Task: estimate the HSE06 result for Si-on-C substitution near the interface of a nitrided SiO2 layer on 4H-SiC(11-20) (interface 2, 2.1 Å deep in SiC (4H polytype), site with Si coordination number 4) (remark: one site in one model).
Answer: net spin moment (charge state +1) 1 μB, length of the Si atom's shortest bond, to Si (charge state +1) 2.165 Å, intrinsic atomic orbital (IAO) charge of the Si atom (charge state +1) -0.16 e and largest Hirshfeld spin of one atom, on Si (charge state +1) 0.28 μB